{"formula": "GaN(0001), with three F for every four top Ga atoms", "case": "surface N atom (bonded to 4 Ga; 2.3 Å below the surface's top heavy atom; one of 7 alike)", "xc": "PBEsol ΔSCF on r2SCAN+rVV10 geometries", "remark": "its lab check passed, but had no case like this; the slab has an unscreened polarization field", "N 1s ionization potential (IP, relative to vacuum, aligned to one experimental line) [eV]": 404.38}
{"formula": "polar Pca2₁ phase of ZrO2 with 6.25 cat.% Gd and compensating vacancies on 1.56% of O sites", "case": "unstressed, one Zr30Gd2O63 SQS, uniform polarization inversion, SA-type oxygen displacement across the cation planes, Pbcm structure on the path", "xc": "r2SCAN", "remark": "not checked against measurements", "polarisation switching barrier [meV per formula unit]": 155.9, "ΔE(reversed − initial), same dopant site occupancy [meV per formula unit]": 16.1, "½ΔP on switching, c-axis component [μC cm⁻²]": 68.6}
{"formula": "Nb1 Si2", "sg": "P6222", "case": "Co_Nb", "xc": "RPBE + defect scattering theory", "remark": "not checked against measurements; it's magnetic in only some functionals", "direction-averaged residual resistivity per atomic percent in the dilute limit [μΩ cm per at.%]": 83.8}
{"formula": "glassy SrTiO3", "case": "reaction Ti-O + H2O → Ti-OH + H-O of one molecule with one Ti-O bond, one representative 1.78 Å bond forming angles of 99°, 108° and 133° at O, with 4 O ligands on the attacked Ti and 1 Ti and 3 Sr on the leaving O", "xc": "r2SCAN on r2SCAN+rVV10 geometries", "remark": "barely checked against measurements; a learned potential made the glass; other bonds change too; probably about 0.2 eV too low, to judge by coupled cluster on molecules; the search is unsure in glasses with a metal; the attacked bond doesn't fully break", "TS energy (relative to the isolated molecule and bare glass) [eV]": 0.73}